According to GGA-PBEsol, orthorhombic K₂Li₄SbAs [No. 25] has a Sb–neighbour distance averaged over the 6 closest atoms of 2.770 Å. At the r2SCAN+SOC level, a (112̄0)-oriented rhombohedral MgPbF₆ surface [No. 148] (13.3 Å thick film) shows an electron affinity χ of 6.4 eV. At the HSE level, an In-on-Si substitution in hexagonal Sc₂Co₃Si [No. 194] (site fraction 1/6) shows a density of states within about 0.4 eV of the Fermi energy of 0.391 states/eV per atom. According to DFT-LDA, trigonal MgCd₂STe₂ [No. 156] has a CBM effective mass of 0.10 m_0. According to HSE, a W-on-Ru substitution in CsCl-type TiRu (site fraction 1/16) has a density of states within about 0.4 eV of the Fermi energy of 0.195 states/eV per atom. According to r²SCAN, monoclinic K₂Li₂ThS₄ [No. 12] has a formation energy from the elements of -1.8 eV atom⁻¹. At the TASK level, a (112̄0)-oriented trigonal WMoAl₂N₄ surface [No. 156] (7.5 Å thick film) shows an E_vac − EF of 3.1 eV. At the HSE level, a (101̄0)-oriented rhombohedral Sc₂SiTe surface [No. 166] (4.5 Å thick film) shows a density of states within about 0.2 eV of the Fermi energy of 0.407 states/eV per atom. According to vdW-DF, a (110)-oriented tetragonal plumbic oxide surface [No. 87] (15.9 Å thick film) has an electron affinity χ of 7.0 eV. At the r²SCAN level, a (101̄0)-oriented hexagonal CaZnIn surface [No. 189] (18.8 Å thick film) shows a γ_surf of 0.8 J m⁻². According to r2SCAN+D3(BJ), neutral H in an interstitial position in triclinic NbWS₄ [No. 1] (36-atom supercell, referenced to the pure elements) has a defect formation energy of -0.2 eV. At the r2SCAN+SOC level, Al substituting for B in W2B [I4/mcm] (1 in 8) shows a density of states within about 0.4 eV of the Fermi energy of 0.498 states/eV per atom. According to GGA-PBEsol, a (112̄0)-oriented trigonal CoPdCuSn surface [No. 156] (7.8 Å thick film) has a total magnetic moment per atom of 0.4 μ_B/atom. According to HSE, a Nb-on-Ta substitution (11-fold site) in orthorhombic TaRuB [No. 51] (site fraction 1/12) (remark: doubtful: the cells may differ in a second way, such as a distortion that only some of them made, so their differences needn't come from the stated change) has a density of states within about 0.4 eV of the Fermi energy of 0.291 states/eV per atom. At the r²SCAN level, a neutral Mg vacancy in Mg2NiO3 [P-3m1] (54-atom cell) shows a total spin moment per cell of 16 μB and a maximum site-projected spin moment of 1.654 μB. At the r²SCAN level, a neutral vacant Lu site (site 4 of 4) in rhombohedral Sr₃Lu₄O₉ [No. 146] (32-atom simulation cell) shows an average outward relaxation of the first-neighbor shell around the defect of 0.273 Å and a largest atomic shift in the host crystal of 1.081 Å.